Simulation summary

amorphous phase of InGaZnO4 (3 K/ps quench), Ga atom (neighbours O at 1.87, 1.90, 1.96, 1.96 and 2.02 Å; nearest metal In at 2.95 Å; 4.26 Å from the defect) at interstitial H (charge 0; as H on metal; nearest metals Zn at 1.8 Å, Ga at 2.7 Å, Zn at 2.8 Å, Ga at 3.1 Å and Ga at 3.2 Å) | HSE06 on r2SCAN geometries (remark: a learned potential made the glass; this method's Ga and In couplings were 30 to 70% too small in two measured radicals; the isotropic part lacks core polarization; this form is never the stable one in HSE06) | Ga-69 isotropic HFCC: 6.3 MHz | principal ⁶⁹Ga hyperfine coupling constant of smallest magnitude: 4.0 MHz | ⁶⁹Ga hyperfine coupling Ayy (intermediate-magnitude principal value): 4.1 MHz | largest-magnitude principal value of the ⁶⁹Ga hyperfine tensor: 10.6 MHz
In-Ga-Zn oxide (amorphous, 1:4:1 metal atomic ratio), Ga atom (neighbours O at 1.82, 1.87 and 1.91 Å; nearest metal Zn at 2.61 Å; 3.89 Å from the defect) with the most spin in its sphere at an O vacancy holding one H (charge 0; as H on metal; the missing O was bonded to 1 In, 1 Ga and 2 Zn; nearest metals Zn at 1.7 Å, Zn at 1.9 Å, Ga at 2.2 Å, In at 2.4 Å and Ga at 3.5 Å) | LAK on r2SCAN geometries (remark: not checked against measurements; a learned potential made the glass; the isotropic part lacks core polarization; this form is never the stable one in HSE06) | Ga-69 isotropic HFCC: 1770 MHz | principal ⁶⁹Ga hyperfine coupling constant of smallest magnitude: 1696 MHz | ⁶⁹Ga hyperfine coupling Ayy (intermediate-magnitude principal value): 1698 MHz | largest-magnitude principal value of the ⁶⁹Ga hyperfine tensor: 1916 MHz
amorphous Ga-Zn-O with Ga:Zn = 5:1, Ga atom (neighbours O at 1.83, 1.84 and 1.85 Å; H at 1.86 Å; nearest metal Ga at 2.92 Å; 1.81 Å from the defect) at an O vacancy holding one H (charge 0; as H on metal; the missing O was bonded to 3 Ga; nearest metals Ga at 1.8 Å, Ga at 1.9 Å, Ga at 2.3 Å, Ga at 2.9 Å and Ga at 3.3 Å) | LAK on r2SCAN geometries (remark: not checked against measurements; a learned potential made the glass; the isotropic part lacks core polarization; this form is never the stable one in HSE06) | Ga-69 isotropic HFCC: 567 MHz | principal ⁶⁹Ga hyperfine coupling constant of smallest magnitude: 523 MHz | ⁶⁹Ga hyperfine coupling Ayy (intermediate-magnitude principal value): 527 MHz | largest-magnitude principal value of the ⁶⁹Ga hyperfine tensor: 652 MHz
Ga2O3 in the amorphous phase, Ga atom (neighbours O at 1.82, 1.83 and 1.83 Å; nearest metal Ga at 2.61 Å; 4.83 Å from the defect) with the most spin in its sphere at an O vacancy holding one H (charge 0; as H on metal; the missing O was bonded to 3 Ga; nearest metals Ga at 1.7 Å, Ga at 1.8 Å, Ga at 2.4 Å, Ga at 3.0 Å and Ga at 3.2 Å) | LAK on r2SCAN geometries (remark: not checked against measurements; a learned potential made the glass; the isotropic part lacks core polarization; this form is never the stable one in HSE06) | Ga-69 isotropic HFCC: 1141 MHz | principal ⁶⁹Ga hyperfine coupling constant of smallest magnitude: 1072 MHz | ⁶⁹Ga hyperfine coupling Ayy (intermediate-magnitude principal value): 1074 MHz | largest-magnitude principal value of the ⁶⁹Ga hyperfine tensor: 1277 MHz